First-principles data

tetragonal Ti₂Rh₉Zn (P4/mmm), neutral Ti vacancy (V_Ti), 48-atom supercell, referenced to the pure elements; GGA-PBEsol; formation enthalpy 4.97 eV
trigonal Ti₃Fe₈Pt (P3m1), neutral Ti-on-Fe antisite defect (Ti_Fe) (site 3 of 4), 36-atom supercell, referenced to the pure elements; PET-OMat-S (machine-learned potential); formation enthalpy 0.24 eV
IrRhCuSi (F-43m), neutral Si vacancy, 32-atom cell, from the pure elements; r²SCAN; formation enthalpy 3.86 eV
orthorhombic BaPbTi₂O₆ (Amm2), neutral Pb-on-Ti antisite defect (Pb_Ti), 30-atom supercell, referenced to the pure elements; r²SCAN; formation enthalpy 7.96 eV